1. ZrSnSe4, 2D sheet: PBE+SOC DOS within ~0.2 eV of EF 0.197 states/eV per atom